DFT results

HSE06 predicts that a neutral O vacancy (next to 1 Se) in CaH4SeO6 (C2/c) (24-atom cell) has a calculated widest band gap in the vicinity of the Fermi level of 5.579 eV and a calculated ε(lowest unoccupied) − ε(highest occupied) of 5.579 eV.

HSE06 gives rhombohedral perovskite potassium niobium oxide a calculated widest band gap in the vicinity of the Fermi level of 3.529 eV and a calculated ε(lowest unoccupied) − ε(highest occupied) of 3.529 eV.

HSE06 predicts that vanadium replacing Ni in BaNiO₃ (P6₃mc) (1 in 6) (remark: doubtful) has a calculated widest band gap in the vicinity of the Fermi level of 1.533 eV.

HISS predicts that InCd$_2$NaS$_4$ (#121) has a calculated widest band gap in the vicinity of the Fermi level of 2.991 eV and a calculated ε(lowest unoccupied) − ε(highest occupied) of 2.991 eV.